DFT results

ScTiCo2Sb2 [Pmn21] by DFT-r2SCAN => plasma frequency 2.11 eV, Fermi velocity vF (rms) 1.73 ×10⁵ m/s, bulk resistivity × electron mean free path 21.1 ×10⁻¹⁶ Ω m², ħω_p,min 1.93 eV, maximum plasma frequency 2.38 eV, product of bulk resistivity and mean free path (ρ0λ) along the optimal axis 16.5 ×10⁻¹⁶ Ω m²
ordered Sr0.5Ca0.5Au2 [P6/mmm] by DFT-r2SCAN => plasma frequency 5.33 eV, Fermi velocity vF (rms) 9.38 ×10⁵ m/s, bulk resistivity × electron mean free path 16.7 ×10⁻¹⁶ Ω m², ħω_p,min 4.01 eV, maximum plasma frequency 5.88 eV, product of bulk resistivity and mean free path (ρ0λ) along the optimal axis 13.9 ×10⁻¹⁶ Ω m²
Ag2In [Cmcm] by DFT-r2SCAN => plasma frequency 7.86 eV, Fermi velocity vF (rms) 12.9 ×10⁵ m/s, bulk resistivity × electron mean free path 10.5 ×10⁻¹⁶ Ω m², ħω_p,min 7.52 eV, maximum plasma frequency 8.46 eV, product of bulk resistivity and mean free path (ρ0λ) along the optimal axis 9.36 ×10⁻¹⁶ Ω m²
Sr3Mg9Ag2 [Immm] by DFT-r2SCAN => plasma frequency 4.28 eV, Fermi velocity vF (rms) 5.57 ×10⁵ m/s, bulk resistivity × electron mean free path 16.5 ×10⁻¹⁶ Ω m², ħω_p,min 3.60 eV, maximum plasma frequency 4.65 eV, product of bulk resistivity and mean free path (ρ0λ) along the optimal axis 14.5 ×10⁻¹⁶ Ω m²